DFT results

Mn2LaSiGeC (space group P4mm) by r²SCAN => calculated density 6.354 g/cc, average distance from each atom to its closest neighbor 2.324 angstrom, lattice parameter a 4.103 angstrom, c 5.611 angstrom, mean distance d_avg of the 2 nearest atoms from the Mn site 2.052 angstrom
MnSbS2Br (space group C2/m) by HSEsol => calculated Eg 1.87 eV
HgAsN (space group P3m1) by PBEsol => volume 17.6 Å3/atom
Zn2PbTl2S4 (space group C2/m) by HSE06 => mean distance d_avg of the 14 nearest atoms from the Tl site 3.650 angstrom
TiTaSi3C5 (space group Cm) by EV93 => density of states within about 0.2 eV of the Fermi energy 0.170 states/eV per atom
titanium oxybromide (TiOBr) (space group Pmmn) by HSE06 (remark: doubtful: it includes the strain energy of another functional's geometry) => heat of formation -2.25 eV/atom
Zr9Pd11 (space group I4/m), at 4 GPa by LDA => density of states within about 0.4 eV of the Fermi energy 0.886 states/eV per atom
SnCaAs2O8 (space group C2/m) by PBEsol (remark: without LO-TO splitting) => maximum zone-center phonon frequency (no LO-TO splitting) 919 cm^-1